First-principles data

Pb$_{3}$SnSeTe$_{3}$ (P4/mmm), (110) face, t$_{film}$ = 9.7 Å
functional: SevenNet-0 (machine-learned potential)
surface energy γ: 0.2 J/m²

eta-AuSn$_{4}$ (Ccce), (110) face, t$_{film}$ = 8.6 Å
functional: DFT (PBEsol)
surface energy γ: 0.5 J/m²

VCrPt$_{4}$ (C2/m), (100) face, t$_{film}$ = 16.8 Å
functional: MACE-MPA-0 (machine-learned potential)
remark: not the ground state
surface energy γ: 2.0 J/m²

In2Ga2AlAs5 (R3m), (11-20) surface, 6.2 Å film
functional: AM05
remark: doubtful: it includes the strain energy of another functional's geometry
surface energy γ: 0.6 J/m²

ordered Mg$_{0.6}$Zn$_{0.4}$O (I4/mmm), (110) face, t$_{film}$ = 6.4 Å
functional: MACE-MPA-0 (machine-learned potential)
surface energy γ: 0.7 J/m²

Mn$_{3}$Sn (P6$_{3}$/mmc), (0001) face, t$_{film}$ = 4.2 Å
functional: SevenNet-l3i5 (machine-learned potential)
surface energy γ: 1.1 J/m²

ZrSiO4 (I-4m2), (100) surface, 7.4 Å film
functional: SevenNet-0 (machine-learned potential)
surface energy γ: 0.4 J/m²

theta-aluminum oxide, (001) face, t$_{film}$ = 21.9 Å
functional: PET-OMAD-S (machine-learned potential)
surface energy γ: 1.7 J/m²
lab value: Al2O3 (phase not stated): mean surface energy = 0.905 J/m² (polycrystal)

rock-salt potassium chloride (Fm$\bar{3}$m), (001) face, t$_{film}$ = 18.7 Å
functional: PBE+D3(BJ)
remark: doubtful: it includes the strain energy of another functional's geometry
surface energy γ: 0.2 J/m²
lab value: surface energy = 0.11 J/m² ((001) face, extrapolated to 0 K, cleavage or contact angle)

CdHgSSe (R3m), (11$\bar{2}$0) face, t$_{film}$ = 6.5 Å
functional: DFT (PBE)
surface energy γ: 0.2 J/m²

hexagonal close-packed ruthenium, (0001) face, t$_{film}$ = 8.5 Å
functional: DFT (PBE)
surface energy γ: 2.7 J/m²

Ti$_{2}$CN (P4/mmm), (110) face, t$_{film}$ = 4.2 Å
functional: PW91
surface energy γ: 1.7 J/m²

ordered Si$_{1.5}$Ge$_{0.5}$C (C222$_{1}$), (110) face, t$_{film}$ = 13.6 Å
functional: DFT (PBE)
remark: doubtful: it includes the strain energy of another functional's geometry
surface energy γ: 1.2 J/m²

InGa$_{2}$AlAs$_{4}$ (R3m), (11$\bar{2}$0) face, t$_{film}$ = 4.1 Å
functional: AM05
remark: doubtful: it includes the strain energy of another functional's geometry
surface energy γ: 0.5 J/m²

RhNiAl$_{2}$ (P4/mmm), (110) face, t$_{film}$ = 8.3 Å
functional: r2SCAN+rVV10
remark: doubtful: it includes the strain energy of another functional's geometry
surface energy γ: 2.0 J/m²

1H-CaAlSi, (11$\bar{2}$0) face, t$_{film}$ = 12.6 Å
functional: DFT (PBEsol)
remark: doubtful: it includes the strain energy of another functional's geometry
surface energy γ: 1.1 J/m²

TiPtSi (Pnma), (001) surface, 3.7 Å film
functional: DFT (PBE)
surface energy γ: 2.0 J/m²

Li$_{2}$FCl (P3m1), (11$\bar{2}$0) face, t$_{film}$ = 14.2 Å
functional: DFT (PBE)
surface energy γ: -0.1 J/m²

TaMoC$_{2}$ (P$\bar{6}$m2), (11$\bar{2}$0) face, t$_{film}$ = 7.3 Å
functional: SevenNet-l3i5 (machine-learned potential)
surface energy γ: 2.9 J/m²

WMoSi4 (C2/m), (100) surface, 7.8 Å film
functional: DFT (LDA)
surface energy γ: 2.7 J/m²

Si$_{5}$CGe$_{4}$ (R3m), (11$\bar{2}$0) face, t$_{film}$ = 7.5 Å
functional: DFT (r2SCAN)
remark: doubtful: it includes the strain energy of another functional's geometry
surface energy γ: 0.9 J/m²

GaAl$_{2}$P$_{3}$ (Imm2), (010) face, t$_{film}$ = 11.6 Å
functional: MACE-MPA-0+D3(BJ) (machine-learned potential)
surface energy γ: 1.1 J/m²

alpha-lithium gallate (R$\bar{3}$m), (11$\bar{2}$0) face, t$_{film}$ = 4.3 Å
functional: DFT (LDA)
surface energy γ: 2.0 J/m²

HfZrVN$_{3}$ (P3m1), (11$\bar{2}$0) face, t$_{film}$ = 7.9 Å
functional: PET-OMat-S (machine-learned potential)
surface energy γ: 2.2 J/m²

ZrSn$_{2}$ (Fddd), (010) face, t$_{film}$ = 9.7 Å
functional: PET-OMAD-S (machine-learned potential)
surface energy γ: 1.3 J/m²

WMoGe2Si2 (C2/m), (110) surface, 12.2 Å film
functional: rev-vdW-DF2
remark: doubtful: it includes the strain energy of another functional's geometry
surface energy γ: 1.9 J/m²

LiBC (P63/mmc), (11-20) surface, 8.2 Å film
functional: DFT (PBEsol)
remark: doubtful: it includes the strain energy of another functional's geometry
surface energy γ: 3.2 J/m²

TiVO$_{4}$ (P$\bar{4}$2$_{1}$m), (100) face, t$_{film}$ = 9.1 Å
functional: DFT (r2SCAN)
remark: doubtful: it includes the strain energy of another functional's geometry
surface energy γ: 0.7 J/m²

W$_{3}$Ge$_{2}$Si$_{4}$ (Fmm2), (100) face, t$_{film}$ = 4.6 Å
functional: PET-OMat-S (machine-learned potential)
surface energy γ: 1.8 J/m²

ordered MgS$_{0.6}$Te$_{0.4}$ (I$\bar{4}$m2), (100) face, t$_{film}$ = 6.4 Å
functional: DFT (PBEsol)
surface energy γ: 0.6 J/m²

Cu2Sb (P4/nmm), (100) surface, 5.9 Å film
functional: vdW-DF2
remark: doubtful: it includes the strain energy of another functional's geometry
surface energy γ: 0.6 J/m²

δ-Ni2Al3 (P-3m1), (0001) surface, 4.9 Å film
functional: DFT (PBE)
surface energy γ: 1.6 J/m²